{"formula": "tetragonal HgBa2CuO4", "sg": "P4/mmm", "case": "neutral Li_i, supercell size: 32 atoms, reference: pure elements", "xc": "PET-MAD-S 1.6 (machine-learned potential)", "formation enthalpy [eV]": -0.39}
{"formula": "cubic LuF3", "sg": "Pm-3m", "case": "neutral Lu_i, in the lutetium-rich limit, using a cell of 32 atoms", "xc": "HSE06", "formation enthalpy [eV]": 4.45}
{"formula": "Ca2Pt3Zn", "sg": "R-3m", "case": "neutral H interstitial, 24-atom cell, from the pure elements", "xc": "vdW-DF-cx", "remark": "doubtful: it includes the strain energy of another functional's geometry", "formation enthalpy [eV]": 0.00}
{"formula": "tetragonal BaNbAs", "sg": "P4/nmm", "case": "neutral V_As, supercell size: 48 atoms, reference: pure elements", "xc": "HSE06", "remark": "doubtful: it includes the strain energy of another functional's geometry", "formation enthalpy [eV]": 4.88}
{"formula": "tetragonal La6YSe8", "sg": "I4/mmm", "case": "neutral Y_La, supercell size: 30 atoms, reference: pure elements", "xc": "PET-OMat-S (machine-learned potential)", "formation enthalpy [eV]": 0.46}
{"formula": "Al4B3P3As4", "sg": "R3m", "case": "neutral P-on-As antisite (site 4 of 4), 56-atom cell, from the pure elements", "xc": "HSE06", "remark": "doubtful: it includes the strain energy of another functional's geometry", "formation enthalpy [eV]": -0.60}
{"formula": "tetragonal Cs3RbTe2", "sg": "P-4m2", "case": "neutral V_Te, supercell size: 24 atoms, reference: pure elements", "xc": "PBEsol", "formation enthalpy [eV]": 3.49}
{"formula": "Zr2Ta2WC5", "sg": "Cm", "case": "neutral C vacancy (site 3 of 5), 30-atom cell, from the pure elements", "xc": "optB88-vdW", "remark": "doubtful: it includes the strain energy of another functional's geometry", "formation enthalpy [eV]": 1.09}
{"formula": "tetragonal Sr2Ir4InSb3", "sg": "P-4m2", "case": "neutral V_Ir (site 3 of 3), supercell size: 40 atoms, reference: pure elements", "xc": "r2SCAN+SOC", "remark": "doubtful: it includes the strain energy of another functional's geometry", "formation enthalpy [eV]": 0.37}
{"formula": "trigonal Zr6SiSb2", "sg": "P31m", "case": "neutral Sb_Zr (11-fold site), supercell size: 27 atoms, reference: pure elements", "xc": "r2SCAN+SOC", "remark": "doubtful: it includes the strain energy of another functional's geometry", "formation enthalpy [eV]": 1.97}
{"formula": "monoclinic Al3N2P", "sg": "Cm", "case": "neutral V_N (site 4 of 4), supercell size: 36 atoms, reference: pure elements", "xc": "LDA", "remark": "doubtful: it includes the strain energy of another functional's geometry", "formation enthalpy [eV]": 4.44}
{"formula": "orthorhombic Cd6Se5Te", "sg": "Pmm2", "case": "neutral Te_i, supercell size: 24 atoms, reference: pure elements", "xc": "HSE06", "remark": "doubtful: it includes the strain energy of another functional's geometry", "formation enthalpy [eV]": 2.15}